Calculated properties

formula & symmetry & method & remark & result \\
\hline
orthorhombic FeMn3B2 & Fmm2 & DFT (PBEsol) & - & near-Fermi-level density of states (DOS, window half-width ≈ 0.2 eV) 1.022 states/eV per atom \\
tetragonal Na2CdSnO4 & I-4 & DFT (LDA) & doubtful: it includes the strain energy of another functional's geometry & ΔHf -1.66 eV/atom \\